Computed values

| crystal | theory | activation barrier from the adsorbed reactant [eV] |
|---|---|---|
| reaction MoHCp2* → MoCp2* + H* on Mo(110) | RPBE//rev-vdW-DF2 | 0.12 |